formula, system, theory, remark, result
(111) face of bare silver, "ordered monolayer of the phosphonic acid C6H6F9O3P (R-PO(OH)2 → RPO3H* + ½ H2, R = 1H,1H,2H,2H-perfluorohexyl), surface density 2.32 molecules per nm², 1 in each cell", optB88-vdW on rev-vdW-DF2 geometries, not checked against measurements, monolayer formation energy per molecule from the uncoated substrate and the vapor (negative values favorable) -1.80 eV
bare hexagonal La2O3(0001), "ordered monolayer of the thiol C8H18S (R-SH → RS* + H*, R = octyl, H* on a surface anion), 4.99 molecules per nm², 2 per cell", optB88-vdW on rev-vdW-DF2 geometries, not checked against measurements; includes a rearrangement of the surface, monolayer formation energy per molecule from the uncoated substrate and the vapor (negative values favorable) -1.66 eV
(111) face of bare gold, "ordered monolayer of the phosphonic acid C12H24F3O3P (R-PO(OH)2 → RPO3H* + ½ H2, R = 12,12,12-trifluorododecyl), surface density 4.58 molecules per nm², 1 in each cell", r2SCAN+rVV10 on rev-vdW-DF2 geometries, not checked against measurements; without the herringbone reconstruction, monolayer formation energy per molecule from the uncoated substrate and the vapor (negative values favorable) -1.64 eV; surface work function prior to functionalisation 5.25 eV
bare rutile SnO2(110), "ordered monolayer of the phosphonic acid C12H27O3P (R-PO(OH)2 → RPO3H* + H*, R = dodecyl, H* on a surface anion), 4.66 molecules per nm², 2 per cell", BEEF-vdW on rev-vdW-DF2 geometries, not checked against measurements; sensitive to the slab's thickness; not every molecule is bonded to the surface, monolayer formation energy per molecule from the uncoated substrate and the vapor (negative values favorable) -2.68 eV
(0001) face of bare ruthenium, "ordered monolayer of the carboxylic acid C7HF5O2 (R-COOH → RCOO* + ½ H2, R = pentafluorophenyl), surface density 3.97 molecules per nm², 2 in each cell", r2SCAN+rVV10 on rev-vdW-DF2 geometries, not checked against measurements, monolayer formation energy per molecule from the uncoated substrate and the vapor (negative values favorable) -2.13 eV; surface work function prior to functionalisation 5.17 eV
theta-TaN(0001) terminated by Ta, "ordered monolayer of the phosphonic acid C18H39O3P (R-PO(OH)2 → RPO3H* + ½ H2, R = octadecyl), surface density 4.48 molecules per nm², 1 in each cell", optB88-vdW on rev-vdW-DF2 geometries, "not checked against measurements; the uncoated surface has a lower, rebuilt form", monolayer formation energy per molecule from the uncoated substrate and the vapor (negative values favorable) -5.31 eV
(111) face of bare palladium, "ordered monolayer of the thiol C12H26S (R-SH → RS* + ½ H2, R = dodecyl), surface density 5.09 molecules per nm², 1 in each cell", r2SCAN+rVV10 on rev-vdW-DF2 geometries, not checked against measurements; r2SCAN+rVV10's magnetism here may be an artefact, monolayer formation energy per molecule from the uncoated substrate and the vapor (negative values favorable) -2.48 eV; surface work function prior to functionalisation 5.34 eV
(111) face of bare platinum, "ordered monolayer of the sulfonic acid C4H10O3S (R-SO3H → RSO3* + ½ H2, R = butyl), surface density 5 molecules per nm², 1 in each cell", rev-vdW-DF2, not checked against measurements; includes a rearrangement of the surface, "monolayer formation energy per molecule from the uncoated substrate and the vapor (negative values favorable) -0.66 eV; areal reaction energy ΔE/A (uncoated surface and gas as reference, ΔE < 0 favorable) -3.3 eV/nm²"
(111) face of bare iridium, "ordered monolayer of the amine C18H39N (R-NH2 → RNH2*, R = octadecyl), surface density 3.93 molecules per nm², 1 in each cell", BEEF-vdW on rev-vdW-DF2 geometries, not checked against measurements; a thicker slab probably binds a little more strongly, monolayer formation energy per molecule from the uncoated substrate and the vapor (negative values favorable) -1.93 eV
uncoated TiN(100) substrate, "ordered monolayer of the carboxylic acid C8H8O2 (R-COOH → RCOO* + ½ H2, R = benzyl), surface density 4.48 molecules per nm², 2 in each cell", rev-vdW-DF2, not checked against measurements, "monolayer formation energy per molecule from the uncoated substrate and the vapor (negative values favorable) -2.64 eV; areal reaction energy ΔE/A (uncoated surface and gas as reference, ΔE < 0 favorable) -11.8 eV/nm²; surface work function prior to functionalisation 3.19 eV"
(111) face of bare nickel, "ordered monolayer of the thiol C12H26S (R-SH → RS* + ½ H2, R = dodecyl), surface density 5.5 molecules per nm², 2 in each cell", rev-vdW-DF2, not checked against measurements; not fully relaxed, "monolayer formation energy per molecule from the uncoated substrate and the vapor (negative values favorable) -2.62 eV; areal reaction energy ΔE/A (uncoated surface and gas as reference, ΔE < 0 favorable) -14.4 eV/nm²"
bare Rh(111), "ordered monolayer of the phosphonic acid C12H24F3O3P (R-PO(OH)2 → RPO3H* + ½ H2, R = 12,12,12-trifluorododecyl), 4.02 molecules per nm², 1 per cell", BEEF-vdW on rev-vdW-DF2 geometries, not checked against measurements, monolayer formation energy per molecule from the uncoated substrate and the vapor (negative values favorable) -1.78 eV; surface work function prior to functionalisation 5.37 eV